First-principles data

compound	case	theory	remark	result
reaction Ti(NH2)CpCl2* → Ti(NH2)CpCl* + Cl* on N/Ti-terminated TiN(100)	-	RPBE//rev-vdW-DF2	-	activation barrier from the adsorbed reactant 0.12 eV
Al(CH3)2Cl adsorbed on Al3Sc(111) exposing both Al and Sc atoms	-	detailed balance with unit sticking on r2SCAN+rVV10//rev-vdW-DF2	the same calculation in rev-vdW-DF2 missed its lab check on binding energies; some starts fell apart, so it may be short-lived	log10 of the desorption rate constant in s⁻¹ (200 °C) 2.1; log10 of the desorption rate constant in s⁻¹ (300 °C) 4.7; log10 of the desorption rate constant in s⁻¹ (400 °C) 6.5
single GeS sheet adopting the SnS crystal structure	ε_armchair = +4%, zigzag axis fixed, relaxed from a polar configuration	PBEsol with spin-orbit coupling	not checked against measurements	valence band maximum relative to the vacuum above (at 0.74 of the way from Γ to X) -4.876 eV; conduction band minimum relative to the vacuum above (at 0.80 of the way from Γ to Y) -3.451 eV
the gas-phase dissociative ionization e⁻ + CHI2 → CHI⁺ + I + 2 e⁻	-	PBE0-D3(BJ)//ωB97X-D3(BJ)	not checked against measurements	thermochemical threshold energy at 0 K 11.22 eV
1,3-dimethylimidazol-2-ylidene adsorbed on amorphous SiO2 with 2.1 OSiMe3 and 2.1 OH per nm²	intact molecule, surface coverage 0.69 nm^-2	HSE06-D3//r2SCAN+rVV10	not checked against measurements; distant slab atoms move, so it may depend on the cell's size; one small patch, and a learned potential made the glass; the surface is metastable, as it has a lower form; at best metastable, as a reacted form is lower in r2SCAN+rVV10; a bond of the surface opens	adsorption energy (negative if bound) -0.70 eV
gas-phase reaction SiMe3(hmds) → SiMe3 + hmds	hmds: bis(trimethylsilyl)amido	ωB97M-V//PBE0-D3(BJ)	not checked against measurements	bond dissociation enthalpy at 298 K 465.5 kJ/mol; Gibbs energy of reaction at 298 K and 1 bar 395 kJ/mol; Gibbs energy of reaction at 500 K and 1 bar 347 kJ/mol; Gibbs energy of reaction at 700 K and 1 bar 300 kJ/mol
gaseous Ti(SMe)3	name: tris(methanethiolato)titanium	ωB97M-V//ωB97X-D3(BJ)	not checked against measurements	adiabatic ionization energy 7.13 eV
Mo self-adatom at a close-packed step on Mo(110), Ag impurities filling alternate edge positions	-	transition-state theory on RPBE with r2SCAN+rVV10's prefactor	the same calculation in r2SCAN+rVV10 missed its lab check on barriers; the adatom is metastable, as it's lower once it enters or rearranges the surface; the added element's arrangement is assumed; the prefactor is assumed, and may be tenfold off	rate per path of descending the step by exchange (25 °C) 19000 s⁻¹; rate per path of descending the step by exchange (100 °C) 780000 s⁻¹; rate per path of descending the step by exchange (250 °C) 5.3e+07 s⁻¹; rate per path of descending the step by exchange (400 °C) 5.5e+08 s⁻¹
gas-phase dissociative ionization e⁻ + MoO(Me-amd) → MoO + Me-amd⁺ (rearranged) + 2 e⁻	Me-amd: N,N'-dimethylacetamidinato	CCSD(T)//ωB97X-D3(BJ)	not checked against measurements; some of this molecule's thresholds have a large triples correction	thermochemical threshold energy at 0 K 12.94 eV
SnO2 (tetragonal, P42/mnm) with 6.25% Zr occupancy of the Sn site (1.7×10²¹ cm⁻³)	non-SOC calculation, ordered array of neutral impurities, host at its undoped r2SCAN lattice constants	LAK on r2SCAN geometries	not checked against measurements	number of free carriers per dopant in the host's bands 0.00
amorphous In-Ga-Zn-O (In:Ga:Zn = 4:2:3)	Zn atom (bonded to 4 O at 1.89 to 2.13 Å), defect-free, melt-quenched sample 3	r2SCAN with semicore states	such values missed their lab check; a learned potential made the glass	quadrupole coupling C_Q of ⁶⁷Zn 32.1 MHz
amorphous Al2O3 with 7.2 OH/nm²	Mo(CO)6 adsorbed on a full inhibitor layer of methanethiol (bound by MeSH + OH* → CH3S* + H2O; 4.5 per nm²), less one molecule per cell,, 1.11 nm² periodic slab, gas held at 10 Pa	transition-state theory on ωB97M-V//r2SCAN+rVV10	not checked against measurements; one patch of a glass that a learned potential made; the slab has a lower form; with estimated vibrations	log10 of the equilibrium fractional coverage by the intact molecule, ignoring reactions (250 °C) -5.8
cluster of 5 Ta atoms on adsorbate-free tetragonal W2N(001) isostructural with β-Mo2N	prior to any reaction with the substrate	r2SCAN+rVV10	this method missed its lab check; rests on an intact structure that is metastable against reacting with the surface; the slab's magnetism may be an artefact; the surface is metastable, as it has a lower form	energy of the heaped or upright form less the flat-lying form 0.45 eV
rutile TiO2/GeO2 (110) superlattice	3 and 1 cation planes in turn, stress-free, space group Pmmm, the ideal rutile cell's axes a ≤ b, single domain at 0 K and fixed strain	DFT (LDA)	the same calculation in r2SCAN+rVV10 missed its lab check; undoped rutile TiO2 comes out much too soft	permittivity between fields of ±1 MV/cm (normal to the layers) 47.1; polarization induced by 1 MV/cm (normal to the layers) 4.08 μC/cm²; energy density stored at 1 MV/cm (normal to the layers) 2.04 J/cm³
nitrogen substituting for oxygen in amorphous In2O3	O site, d(O–In) = 2.09, 2.14, 2.21, 2.27 Å in the pristine structure	DFT (r2SCAN)	a learned potential made the glass; not checked against measurements, and a related check on crystals missed; one site in one model	transition level above valence band (+1/-1) 0.88 eV
tetragonal molybdenum disilicide	point defect As_Si	RPBE	not checked against measurements	lowest principal value of the elastic dipole (positive if it expands the crystal) 1.3 eV; middle principal value of the elastic dipole (positive if it expands the crystal) 4.8 eV; highest principal value of the elastic dipole (positive if it expands the crystal) 4.8 eV
rock salt Al0.67Sc0.33N with Zn on 18.8% of the cation sites and compensating vacancies on 6.25% of the N sites	stress-free, one quasi-random Al23Sc16Zn9N45 cell	r2SCAN+rVV10	-	volume per cation site 19.44 Å³
bare tungsten(110)	reaction [C3H7O]* + Mo(CO)6 → [C3H7O]Mo(CO)5* + CO at a full inhibitor layer of isopropanol (bound by iPrOH → C3H7O* + ½ H2; 4.0 per nm²), 1.48 nm² periodic slab, gas held at 10 Pa	transition-state theory on rev-vdW-DF2//r2SCAN+rVV10	not checked against measurements; from a constrained structure, not a true saddle; the top may be a constrained point on the way into the layer; with estimated vibrations	log10 of the net rate per site in s⁻¹, ignoring competing reactions (150 °C) -22.3; log10 of the net rate per site in s⁻¹, ignoring competing reactions (250 °C) -18.5; log10 of the net rate per site in s⁻¹, ignoring competing reactions (350 °C) -15.8
decomposition CHNH* → HCN* + H* over MnP-structured RhSi (011), Si termination, axes b < a < c	-	RPBE//rev-vdW-DF2	-	activation barrier from the adsorbed reactant 1.47 eV
bilayer-stepped 4H-SiC(000-1), otherwise H-saturated	reaction SiH3CH3(g) → SiH2CH3* + H* (dissociative adsorption) at two neighbouring atoms of a step's edge (bare Si and bare Si), in-plane supercell area 2.62 nm²	RPBE//r2SCAN+rVV10	r2SCAN+rVV10 missed its lab check on barriers; a barrierless path may exist; a spin crossing wasn't calculated; its electronic state is in doubt	activation barrier (from the adsorbed state) 0.18 eV; reverse barrier 2.48 eV; overall barrier (largest rise from any state to a later one) 0.29 eV
isolated neutral Zn–Sr diatomic system	lowest-energy state found, separate α and β spatial orbitals	scalar-relativistic MP2	unlike r2SCAN's	net number of unpaired spins (2.4 Å apart) 0.00; net number of unpaired spins (2.6 Å apart) 0.00
NH2 adsorbed on bare wurtzite ZnO(10-10)	coverage 0.75 per nm², intact	r2SCAN+rVV10	not checked against measurements; a self-trapped state could be lower; the gap nearly closes, so it's sensitive to the cell and method	adsorption energy (negative if bound) -1.44 eV
baddeleyite (zirconium dioxide)	point defect N_i, charge +1, C1 symmetry, atom: the defect's N, with 2 O and 2 Zr as neighbours	DFT (r2SCAN)	-	on-site force constant (stiffest axis, with all other atoms held) 26.5 eV/Å²; on-site force constant (middle axis, with all other atoms held) 16.8 eV/Å²; on-site force constant (softest axis, with all other atoms held) 13.3 eV/Å²
InGaZnO4 (amorphous)	O atom (bonded to 1 In, 1 Ga and 1 Zn; 3.44 Å from the defect) at an O vacancy (charge +2; the missing O was bonded to 2 In and 2 Zn; nearest metals Zn at 2.2 Å, In at 2.3 Å, In at 2.4 Å, Zn at 2.5 Å and Zn at 3.4 Å)	DFT (r2SCAN)	such values missed their lab check; a learned potential made the glass	quadrupole coupling C_Q of ¹⁷O 5.55 MHz; field-gradient asymmetry η 0.88